DFT results

Formula & Case & Method & Remark & Thermochemical threshold at 0 K [eV] \\
\hline
the gas-phase dissociative ionization e⁻ + GeH(vinyl) → GeH⁺ + C2H3 + 2 e⁻ & - & B2GP-PLYP-D3(BJ)//ωB97X-D3(BJ) & not checked against measurements & 10.93 \\
gas-phase dissociative ionization e⁻ + GaF3(NHMe2) → GaF3⁺ + HNMe2 + 2 e⁻ & - & B2GP-PLYP-D3(BJ)//ωB97X-D3(BJ) & not checked against measurements & 15.94 \\
gas-phase dipolar dissociation e⁻ + B(PH$_3$) → PH$_3$⁺ + B⁻ + e⁻ & - & ωB97M-V//ωB97X-D3(BJ) & not checked against measurements; a ground state's spin is unsure & 9.91 \\
gas-phase reaction e + CH$_3$CHF$_2$ → CH$_3$CF$_2$ + H⁺ + 2e & parent molecule: 1,1-difluoroethane & ωB97M-V//ωB97X-D3(BJ) & - & 17.72 \\
dipolar dissociation (DD) channel e⁻ + Hf(NCO)$_4$ → [NCO]⁻ + [Hf(NCO)$_3$]⁺ + e⁻ (gas phase) & - & r2SCAN-D4//ωB97X-D3(BJ) & not checked against measurements & 9.28 \\
polar dissociation of an isolated PtF$_4$ molecule to PtF$_3$⁺ and F⁻ by electron impact & - & B2GP-PLYP-D3(BJ)//ωB97X-D3(BJ) & not checked against measurements; a ground state's spin is unsure & 11.18 \\
gas-phase reaction e + H$_2$CN → HCN + H⁺ + 2e & parent molecule: methaniminyl radical & B2GP-PLYP-D3(BJ)//ωB97X-D3(BJ) & not checked against measurements & 14.59 \\
gas-phase dissociative ionization e⁻ + BCpCl2 → BCpCl⁺ + Cl + 2 e⁻ & - & r2SCAN-D4//ωB97X-D3(BJ) & not checked against measurements & 10.00 \\
gas-phase dissociative ionization e⁻ + n-C3F7OCH3 → CH3OCFCF2CF3 + F⁺ + 2 e⁻ & parent molecule: heptafluoropropyl methyl ether & ωB97M-V//ωB97X-D3(BJ) & - & 22.61 \\
the gas-phase ion-pair formation e⁻ + BiCl3 → BiCl2⁺ + Cl⁻ + e⁻ & - & ωB97M-V//ωB97X-D3(BJ) & not checked against measurements & 7.85 \\
gas-phase dissociative ionization e⁻ + Se(OMe)2 → Se(OMe)⁺ + OCH3 + 2 e⁻ & - & B2GP-PLYP-D3(BJ)//ωB97X-D3(BJ) & not checked against measurements & 11.05 \\
gas-phase dissociative ionization e⁻ + EtC≡CEt → CH3CH2CC⁺ (rearranged) + C2H5 + 2 e⁻ & parent molecule: 3-hexyne & PBE0-D3(BJ)//ωB97X-D3(BJ) & - & 13.08 \\